DFT results

With r2SCAN+U, we obtain for Zn2Cr3O8 (#186) an average spin moment ms per Cr site including the moments it induces of 2 μ_B.